Calculated properties

At the HSE06 level, CdCu₂Ga₂Hg₃Se₈ (C2, monoclinic) (remark: doubtful: it includes the strain energy of another functional's geometry) shows an excess enthalpy over a mechanical mixture of I4̄2m CuHg₂GaSe₄ and I4̄2m CuCd₂GaSe₄ of -0.010 meV/atom.
At the HSE06 level, Cd₃Cu₂Ga₂HgSe₈ (C2, monoclinic) (remark: doubtful: it includes the strain energy of another functional's geometry) shows an excess enthalpy over a mechanical mixture of I4̄2m CuHg₂GaSe₄ and I4̄2m CuCd₂GaSe₄ of -0.004 meV/atom.